{"compound": "tetragonal ordered Mg0.5Zn0.5La", "space_group": "P4/mmm, no. 123", "system": "point defect Hf_La, substituted fraction x = 1/16", "method": "r²SCAN+D3(BJ)-ATM", "substitutional energy [eV]": 1.2}
{"compound": "monoclinic Nb3Ni5Sb5 (niobium nickel antimonide)", "space_group": "C2, no. 5", "system": "(1 0 0)-oriented surface, 13.8 Å thick", "method": "r2SCAN", "surface energy [J m-2]": 1.7}
{"compound": "hexagonal Bi2Ge3O9", "space_group": "P6_3/m, no. 176", "method": "LDA", "calculated largest energy gap near the Fermi level [eV]": 3.046, "calculated E_LUMO − E_HOMO [eV]": 3.046}
{"compound": "hexagonal Zr4SnC2Se", "space_group": "P-6m2, no. 187", "system": "neutral point defect Va_Zr (site 2 of 2), 32-atom cell, chemical potentials of the pure elements", "method": "HSE06", "remark": "doubtful: it includes the strain energy of another functional's geometry", "E_form [eV]": 4.7}
{"compound": "monoclinic Rb2ThSnS4 (rubidium thorium tin sulfide)", "space_group": "P2/m, no. 10", "system": "neutral point defect Th_i, 32-atom cell, chemical potentials of the pure elements", "method": "r²SCAN+D3(BJ)", "E_form [eV]": -1.0}
{"compound": "KAuCdS2", "space_group": "P2/c", "system": "(010) surface, 5.3 Å film", "method": "HSE06", "ionization potential [eV]": 5.4}
{"compound": "HfZrCuSi4", "system": "(001) film, about 7 Å thick (on the ordered crystal's own axes), with Au for the outermost Cu", "method": "r2SCAN", "WF [eV]": 4.5}
{"compound": "Li2CdSb", "space_group": "Fm-3m", "system": "(110) surface, 4.7 Å film", "method": "MS-PBEl", "remark": "doubtful: it includes the strain energy of another functional's geometry", "surface energy [J m-2]": 0.4}
{"compound": "Au13Cu3", "space_group": "Amm2", "system": "neutral Au vacancy (site 6 of 7), 32-atom cell, Cu-rich", "method": "r2SCAN", "E_form [eV]": 0.6}
{"compound": "orthorhombic Ru-Pd-Ga compound Ru5PdGa6", "space_group": "Immm, no. 71", "method": "PBEsol", "V/N [Å³ per atom]": 13}
{"compound": "monoclinic MgHf3ZrN5 (magnesium hafnium zirconium nitride)", "space_group": "Cm, no. 8", "method": "PBEsol", "D(E) averaged from about 0.4 eV below to about 0.4 eV above E_F [states/eV per atom]": 0.209, "mixing energy relative to MgHf4N5 and MgZr4N5 in the I4/m structure [meV atom⁻¹]": -1.123}
{"compound": "NbRh2Zn", "space_group": "I4/mmm", "system": "neutral Rh vacancy, 32-atom cell", "method": "r2SCAN", "D(E) averaged from about 0.4 eV below to about 0.4 eV above E_F [states/eV per atom]": 0.431}
{"compound": "Ta2Mo4B3C", "space_group": "Amm2", "method": "PBEsol", "polycrystalline transverse sound velocity [km s⁻¹]": 3.587, "Debye temperature from elastic constants [K]": 528.6}
{"compound": "cubic tungsten(IV) oxide (WO2)", "space_group": "Fm-3m, no. 225", "system": "(1 1 0)-oriented surface, 5.2 Å thick", "method": "r2SCAN", "D(E) averaged from about 0.2 eV below to about 0.2 eV above E_F [states/eV per atom]": 0.987}
{"compound": "monoclinic Ca-Ga compound CaGa4", "space_group": "C2/m, no. 12", "method": "HSE06", "D(E) averaged from about 0.2 eV below to about 0.2 eV above E_F [states/eV per atom]": 0.133}
{"compound": "Ti3Se2", "space_group": "I4/mmm", "system": "sheet, 2 layers", "method": "HSE06+D3(BJ)", "WF [eV]": 4.3}
{"compound": "gadolinium(III) oxide (Gd2O3)", "system": "(11-20) surface slab, thickness: approx. 7 Å", "method": "MVS", "maximum spin magnetic moment on a single atom [μB]": 6.762}
{"compound": "monoclinic WSb2S", "space_group": "C2/m, no. 12", "system": "(1 1 0)-oriented surface, 15.6 Å thick", "method": "PBEsol", "surface energy [J m-2]": 1.0}
{"compound": "trigonal Cd5HgSe6 (cadmium mercury selenide)", "space_group": "P31m, no. 157", "method": "PBEsol", "formation energy [eV/atom]": -0.5}
{"compound": "orthorhombic Ti-Mn-In compound Ti3Mn5In", "space_group": "Imm2, no. 44", "method": "r2SCAN", "remark": "doubtful: it includes the strain energy of another functional's geometry", "mixing energy relative to Ti8In and Mn8In in the I4/mmm structure [meV atom⁻¹]": -160.5}
{"compound": "monoclinic HfPt2S3Se3", "space_group": "Cm, no. 8", "system": "atomically thin sheet, 3 monolayers", "method": "vdW-DF-C09", "calculated bandgap energy [eV]": 0.3}
{"compound": "cubic MgRuRhSi (magnesium ruthenium rhodium silicide)", "space_group": "F-43m, no. 216", "system": "(1 1 0)-oriented surface, 12.6 Å thick", "method": "r²SCAN+SOC", "WF [eV]": 4.3}
{"compound": "CaBiO2I", "space_group": "Cmcm", "system": "(110) surface, 20.9 Å film", "method": "LDA", "remark": "doubtful: it includes the strain energy of another functional's geometry", "surface energy [J m-2]": 0.9}
{"compound": "rhombohedral CaNi4O8 (calcium nickel oxide)", "space_group": "R-3m, no. 166", "system": "point defect Co_Ni (site 1 of 2), substituted fraction x = 1/8", "method": "PBEsol", "length of lattice vector a [angstrom]": 5.630, "lattice parameter c [angstrom]": 16.37, "average bond length at the dopant site (6 nearest neighbors) [angstrom]": 1.884, "change in cell volume per atom [%]": -1.574}
{"compound": "tetragonal Ta2PtNiCu2Al2", "space_group": "P-4m2, no. 115", "method": "PBEsol", "D(E) averaged from about 0.4 eV below to about 0.4 eV above E_F [states/eV per atom]": 0.472}
{"compound": "orthorhombic Rh-Co-Ni compound RhCo5Ni2", "space_group": "Pmmn, no. 59", "system": "neutral point defect Co_Ni, 32-atom cell, chemical potentials of the pure elements", "method": "mBEEF", "remark": "doubtful: it includes the strain energy of another functional's geometry", "E_form [eV]": 0.2}
{"compound": "CoPdAu2In", "space_group": "P3m1", "system": "neutral In vacancy, 30-atom cell", "method": "r2SCAN", "D(E) averaged from about 0.4 eV below to about 0.4 eV above E_F [states/eV per atom]": 0.455, "total magnetization of the cell [μB]": 0.081, "maximum spin magnetic moment on a single atom [μB]": 2.155, "spin polarization near the Fermi level [%]": -0.47}
{"compound": "monoclinic Mg-Rh-Zn compound Mg3RhZn8", "space_group": "Cm, no. 8", "system": "neutral point defect Va_Zn (site 3 of 4), supercell of 36 atoms", "method": "PBEsol", "remark": "doubtful: a label or description may not fit the structure that was computed", "D(E) averaged from about 0.4 eV below to about 0.4 eV above E_F [states/eV per atom]": 0.272}
{"compound": "orthorhombic MgSn3Zn2O6 (magnesium tin zinc oxide)", "space_group": "Pmm2, no. 25", "system": "neutral point defect Mg_i, 24-atom cell, chemical potentials of the pure elements", "method": "vdW-DF-cx", "remark": "doubtful: it includes the strain energy of another functional's geometry", "E_form [eV]": 0.3}
{"compound": "monoclinic zirconium disilicide (ZrSi2)", "space_group": "C2/c, no. 15", "system": "point defect Na_Zr, substituted fraction x = 1/10", "method": "optB88-vdW", "remark": "doubtful: it includes the strain energy of another functional's geometry", "substitutional energy [eV]": 3.3}
{"compound": "orthorhombic Mg-La-Pt-Ag compound Mg4La2PtAg", "space_group": "Amm2, no. 38", "method": "r²SCAN+SOC", "calculated bandgap energy [eV]": 0.0}
{"compound": "tetragonal Rb4IrO4 (rubidium iridium oxide)", "space_group": "I4/m, no. 87", "system": "(1 0 0)-oriented surface, 4.1 Å thick", "method": "r²SCAN+D3(BJ)-ATM", "remark": "not the ground state; doubtful: it includes the strain energy of another functional's geometry", "surface energy [J m-2]": 0.5}